Calculated properties

Q: What does r2SCAN meta-GGA give for hexagonal GeNb3S6 [No. 193]?
A: The principal component of the electric field gradient at the germanium site is 0.39 ×10²¹ V/m², the Ge quadrupolar asymmetry parameter ηQ is 0.00, the absolute value of the nuclear quadrupole coupling constant of germanium is 1.86 MHz, the highest ν_NQR(Ge) is 0.311 MHz, the principal component of the electric field gradient at the sulfur site is 3.65 ×10²¹ V/m² and the S quadrupolar asymmetry parameter ηQ is 0.60.

Task: estimate the r2SCAN meta-GGA result for rhombohedral RbBa2Os3O12 [No. 166].
Answer: principal component of the electric field gradient at the rubidium site -0.72 ×10²¹ V/m², Rb quadrupolar asymmetry parameter ηQ 0.00, absolute value of the nuclear quadrupole coupling constant of rubidium 2.33 MHz, highest ν_NQR(Rb) 1.16 MHz, principal component of the electric field gradient at the barium site -6.79 ×10²¹ V/m² and Ba quadrupolar asymmetry parameter ηQ 0.00